Calculated properties

crystal	symmetry	method	shortest Y–F bond length [angstrom]	shortest Gd–F bond length [angstrom]
GdYF6	P-6	DFT (r2SCAN)	2.27	2.32